DFT results

Formula	Space group	Case	Method	Result
Ga2AlAg3S6	P31m	-	PET-OMAD-S (machine-learned potential)	average volume per atom 18.2 Å³ per atom
Sc2Sb2Se3Te3	-	sheet	hybrid DFT (HSE06)	calculated maximum bandgap in the neighbourhood of the Fermi energy 1.238 eV; calculated E_gap (HOMO-LUMO) 1.238 eV
SnGe5	P21/m	-	DFT (r2SCAN)	cell parameter a 7.157 Å; cell length b 4.121 Å; unit cell dimension c 10.09 Å; volumetric mass density 5.379 g/cc; average nearest-neighbor distance ⟨d_NN⟩ 2.487 Å; β (conventional cell) 90.12 deg
PdRuYSi2	I-4m2	neutral antisite Y on the Ru sublattice, cell size N_atoms = 25	hybrid DFT (HSE06)	density of states within about 0.4 eV of the Fermi energy 0.269 states/eV per atom
Mg3Ir2Cu	C2/m	Ni substituting for Ir, 1 in 8	DFT (r2SCAN)	cell parameter a 4.300 Å; cell length b 12.96 Å; unit cell dimension c 3.163 Å; mean distance between the dopant and its 14 nearest neighbours 2.846 Å; per-atom volume change ΔV/V_0 -0.454 %
TcCl3	C2/m	-	rVV10	density of states within about 0.2 eV of the Fermi energy 1.166 states/eV per atom
Al3CuAu2Hf3	P-62m	-	DFT (r2SCAN)	ΔH_f -0.56 eV/atom
CdCuCsSeS	C2/m	-	DFT-PBEsol	mean clamped-ion dielectric constant 5.432; isotropically averaged refractive index n(λ → ∞) 2.331
Al4Cu2Co	Cm	(010) surface, 6.9 Å slab	MACE-MPA-0 (machine-learned potential)	surface energy σ 1.50 J m⁻²
NiRh2LaB	P2/m	Ni-site Fe, sublattice concentration 1/6	DFT (r2SCAN)	density of states within about 0.4 eV of the Fermi energy 0.215 states/eV per atom; spin polarization around the Fermi energy -30.07 %; net μ_spin per cell 1.422 Bohr magnetons; largest single-site spin moment (m_max) 2.038 Bohr magnetons
HfFe4Ge6	I-42m	-	HISS	conduction-band effective mass 0.97 m_e
W3Ta	Immm	(010) surface, 4.5 Å slab	hybrid DFT (HSE06)	E_vac − E_F 4.72 eV
InCu3Au	C2/c	In-site Pb, sublattice concentration 1/6	DFT-PBEsol	density of states within about 0.4 eV of the Fermi energy 0.282 states/eV per atom
Hg5SeTe4	I-4	-	PET-OMAD-S (machine-learned potential)	ΔH_f -0.14 eV/atom
BaPdNiZn	R3m	(11-20) surface, 8.6 Å film	N12	density of states within about 0.2 eV of the Fermi energy 0.531 states/eV per atom
Cr3Cu2SbS8	R-3m	-	DFT (r2SCAN)	density of states within about 0.4 eV of the Fermi energy 0.252 states/eV per atom; spin polarization around the Fermi energy 28.64 %; largest single-site spin moment (m_max) 2.999 Bohr magnetons